When a neutral Ca vacancy (next to 1 Ca, 3 La and 12 Ni) in Ca3LaNi8 in R3m, No. 160 (supercell of 36 atoms) is calculated with r2SCAN, the mean outward shift of the defect site's first shell of neighbours is -0.058 Å and the largest shift of a host atom is 0.572 Å.
When a neutral Pt vacancy in PtAu4Ag in Cmmm, No. 65 (supercell of 36 atoms) is calculated with r2SCAN, the mean outward shift of the defect site's first shell of neighbours is -0.032 Å and the largest shift of a host atom is 0.048 Å.
When neutral Ge on the Sn site (site 4 of 7) in ordered Sn0.4375Ge0.5625 in P1, No. 1 (supercell of 32 atoms) is calculated with r2SCAN, the mean outward shift of the defect site's first shell of neighbours is -0.121 Å and the largest shift of a host atom is 0.158 Å.
When a neutral Sr vacancy in SrCa2Pd2 in P4/mbm, No. 127 (supercell of 30 atoms) is calculated with r2SCAN, the mean outward shift of the defect site's first shell of neighbours is 0.144 Å and the largest shift of a host atom is 0.219 Å.
We ran r2SCAN on a neutral In-on-Rh antisite in Zr2Rh2In in P4/mbm (30-atom cell) and found that its mean outward shift of the defect site's first shell of neighbours is 0.072 Å and its largest shift of a host atom is 0.177 Å.
We ran r2SCAN on neutral C on the Ge site (next to 2 C) in ordered Ge0.4Si0.6C in Imm2, No. 44 (supercell of 50 atoms) and found that its mean outward shift of the defect site's first shell of neighbours is -0.134 Å and its largest shift of a host atom is 0.176 Å.
When a neutral Zn vacancy (site 4 of 4) in Cd2Zn4S3Se3 in P3m1, No. 156 (supercell of 48 atoms) is calculated with r2SCAN, the mean outward shift of the defect site's first shell of neighbours is -0.045 Å and the largest shift of a host atom is 0.252 Å.
We ran r2SCAN on neutral As on the Ga site (site 6 of 6) in Ga6PAs4Sb in Cm, No. 8 (supercell of 36 atoms) and found that its mean outward shift of the defect site's first shell of neighbours is 0.137 Å and its largest shift of a host atom is 0.185 Å.
When a neutral In-on-Sb antisite in InAu2Sb in P-6m2 (32-atom cell) is calculated with r2SCAN, the mean outward shift of the defect site's first shell of neighbours is -0.007 Å and the largest shift of a host atom is 0.034 Å.
When neutral Sc on the Ag site in ScAgZn2 in Fm-3m, No. 225 (supercell of 32 atoms) is calculated with r2SCAN, the mean outward shift of the defect site's first shell of neighbours is 0.041 Å and the largest shift of a host atom is 0.041 Å.
We ran r2SCAN on a neutral Rh vacancy (8-fold site) in Ru2Rh3CoAl6 in I4/mmm, No. 139 (supercell of 24 atoms) and found that its mean outward shift of the defect site's first shell of neighbours is -0.037 Å and its largest shift of a host atom is 0.037 Å.
We ran r2SCAN on a neutral Hf vacancy (13-fold site) in Hf5Bi4 in I4/m, No. 87 (supercell of 27 atoms) and found that its mean outward shift of the defect site's first shell of neighbours is -0.037 Å and its largest shift of a host atom is 0.246 Å.
When a neutral Ru vacancy in Nb2RuIr9 in P4/mmm, No. 123 (supercell of 48 atoms) is calculated with r2SCAN, the mean outward shift of the defect site's first shell of neighbours is 0.003 Å and the largest shift of a host atom is 0.071 Å.
We ran r2SCAN on a neutral La vacancy in La2PtAl3 in R-3m, No. 166 (supercell of 24 atoms) and found that its mean outward shift of the defect site's first shell of neighbours is -0.022 Å and its largest shift of a host atom is 0.231 Å.
We ran r2SCAN+rVV10 on a neutral S vacancy (4-fold site) in ordered PbS0.75Te0.25 in Cm, No. 8 (supercell of 32 atoms) and found that its mean outward shift of the defect site's first shell of neighbours is -0.178 Å and its largest shift of a host atom is 0.356 Å.
When a neutral In vacancy (site 2 of 2) in CaIn2PbBr6 in R3, No. 146 (supercell of 30 atoms) is calculated with r2SCAN, the mean outward shift of the defect site's first shell of neighbours is 0.045 Å and the largest shift of a host atom is 0.521 Å.